Computed values

When intermetallic RhCuZnGa [Pmmm] is calculated with DFT (r2SCAN), the imaginary dielectric function ε2 (interband only) at 3 eV is 11 and the imaginary dielectric function ε2 (interband only) at 5 eV is 11.